First-principles data

Sn4S7O [R3, No. 146]; r²SCAN; ρ_calc 5.015 g/cc; average nearest-neighbor distance 2.440 Å; lattice parameter a 8.539 Å; c-axis lattice parameter 11.25 Å; mean bond length at the O site for 3-fold coordination 2.226 Å; mean bond length at the S site for 3-fold coordination 2.588 Å
NiCoSi2 [P21, No. 4], (100)-oriented surface, slab thickness = 13.2 Å; r²SCAN; surface energy γ 1.94 J/m2
SnGa2ZnSr [Imm2, No. 44]; rMS-RPBEl (remark: doubtful: it includes the strain energy of another functional's geometry); formation energy -0.38 eV atom⁻¹
Al2Ga2AsSb3 [Cm, No. 8]; MS1; theoretical band gap 0.00 eV
BiZn2Sr2AsF2 [Imma, No. 74]; SevenNet-0 (machine-learned potential); highest Gamma-point phonon wavenumber of the calculated cell 261.2 cm⁻¹
Sn6As2Se3S [P-1, No. 2], V_Se⁰ (site 2 of 2), 36-site supercell; GAM; near-Fermi-level density of states (DOS, window half-width ≈ 0.4 eV) 0.326 states/eV per atom
Zr6Ga2P [P-62m]; r²SCAN; bulk modulus B_0 124 GPa
WV2 [P-3m1, No. 164], (10-10)-oriented surface, slab thickness = 14.7 Å; PBEsol; near-Fermi-level density of states (DOS, window half-width ≈ 0.2 eV) 1.281 states/eV per atom